TiN(100) (clean surface), surface Ti atom (bonded to 5 N, and to O of the adsorbate; 0.1 Å above the adsorbate-free surface's top heavy atom; one of 2 alike) beside intact adsorbed MoO2Cl2, adsorbed at an areal density of 0.86/nm²
functional: RPBE ΔSCF on r2SCAN+rVV10 geometries
remark: its lab check passed, but had no case like this; its calibration, in a metal, may not carry over
BE(Ti 2p3/2) relative to the Fermi edge with single-line experimental calibration: 455.13 eV

clean (001) face of TiSi₂ in the C54 structure, surface Ti atom (bonded to 10 Si; 2.1 Å below the surface's top heavy atom; one of 4 alike)
functional: PBEsol ΔSCF on r2SCAN+rVV10 geometries
remark: its lab check passed, but had no case like this; the thin slab distorts; the surface is metastable, as it has a lower form; its calibration, in a metal, may not carry over
BE(Ti 2p3/2) relative to the Fermi edge with single-line experimental calibration: 453.67 eV